With the study of doping limits (r2SCAN+rVV10, against HSE06's band edges), we obtain for monoclinic Ag2ZnSnTeS3 [#8] an n-type Fermi-level pinning position below the conduction band edge of 0.26 eV, a Fermi-level limit for hole doping, measured upward from the top of the valence band of -0.21 eV and a lesser of the p-type doping limit above E_V and the n-type doping limit below E_C of -0.21 eV.

With the study of doping limits (r2SCAN+rVV10, against HSE06's band edges), we obtain for tetragonal CuBe2GaTe4 [#121] an n-type Fermi-level pinning position below the conduction band edge of 0.742 eV and a Fermi-level limit for hole doping, measured upward from the top of the valence band of -0.02 eV.

With the study of doping limits (r2SCAN, against HSE06's band edges), we obtain for orthorhombic Ba4InTaO8 [#65] an n-type Fermi-level pinning position below the conduction band edge of 0.96 eV and a Fermi-level limit for hole doping, measured upward from the top of the valence band of 0.81 eV.

Calculations on orthorhombic KSi3As3 [#55] with the study of doping limits (r2SCAN, against HSE06's band edges) yield an n-type Fermi-level pinning position below the conduction band edge of 0.06 eV, a Fermi-level limit for hole doping, measured upward from the top of the valence band of -0.16 eV and a lesser of the p-type doping limit above E_V and the n-type doping limit below E_C of -0.16 eV.

With the study of doping limits (r2SCAN, against HSE06's band edges), we obtain for AgHg2AlTe4 [I-42m] an n-type Fermi-level pinning position below the conduction band edge of -0.029 eV and a Fermi-level limit for hole doping, measured upward from the top of the valence band of 0.27 eV.

Calculations on AgMg2GaTe4 [I-42m] with the study of doping limits (r2SCAN, against HSE06's band edges) yield an n-type Fermi-level pinning position below the conduction band edge of 0.71 eV, a Fermi-level limit for hole doping, measured upward from the top of the valence band of 0.45 eV and a larger of the doping-limit offsets E_C − E_lim(n) and E_lim(p) − E_V of 0.71 eV.

With the study of doping limits (r2SCAN, against HSE06's band edges), we obtain for rhombohedral MgIn2N2 [#166] an n-type Fermi-level pinning position below the conduction band edge of -0.56 eV, a Fermi-level limit for hole doping, measured upward from the top of the valence band of 0.37 eV and a larger of the doping-limit offsets E_C − E_lim(n) and E_lim(p) − E_V of 0.37 eV.

Calculations on Lu2O2(O2) [C2/m] with the study of doping limits (r2SCAN, against HSE06's band edges) yield an n-type Fermi-level pinning position below the conduction band edge of 3.16 eV and a Fermi-level limit for hole doping, measured upward from the top of the valence band of -0.04 eV.

Calculations on rhombohedral Zn2GeO4 [#148] with the study of doping limits (r2SCAN, against HSE06's band edges) yield an n-type Fermi-level pinning position below the conduction band edge of -0.85 eV and a Fermi-level limit for hole doping, measured upward from the top of the valence band of 1.37 eV.

With the study of doping limits (r2SCAN, against HSE06's band edges), we obtain for wurtz-stannite Ag2CdGeS4 an n-type Fermi-level pinning position below the conduction band edge of 0.36 eV and a Fermi-level limit for hole doping, measured upward from the top of the valence band of 0.20 eV.

With the study of doping limits (r2SCAN+rVV10, against HSE06's band edges), we obtain for monoclinic Ga3AsS3 [#8] an n-type Fermi-level pinning position below the conduction band edge of 0.419 eV and a Fermi-level limit for hole doping, measured upward from the top of the valence band of 0.30 eV.

With the study of doping limits (r2SCAN, against HSE06's band edges), we obtain for Ag2ZrTe3 [C2/m] an n-type Fermi-level pinning position below the conduction band edge of 0.32 eV and a Fermi-level limit for hole doping, measured upward from the top of the valence band of 0.16 eV.